Computed values

| crystal | case | theory | remark | log10(s_r) at 300 °C, with s_r the reactive sticking coefficient without blocking by the layer |
|---|---|---|---|---|
| dissociation step *Al(CH3)3 → *Al(CH3)2 + *CH3 on Br/Mo(110) with 5.3 Br atoms per nm² already on the surface | in-plane cell area 1.12 nm² | harmonic transition-state theory on r²SCAN+rVV10//rev-vdW-DF2 | the same calculation in rev-vdW-DF2 missed its lab check on clean surfaces' barriers; the layer rearranges into a higher form than its reference, and a lower one may exist; may be too fast, as any rise to the separated fragments isn't counted | 0.0 |
| the reaction Ru(EtCp)2* → Ru(EtCp)* + (EtCp)* on Ru(0001) precovered with 0.6 (EtCp) per nm² | 1.59 nm² cell | harmonic transition-state theory on RPBE//rev-vdW-DF2 | any barrier to entering the layer is left out; DFT didn't follow the whole path; may be too fast, as any rise to the separated fragments isn't counted | -26.4 |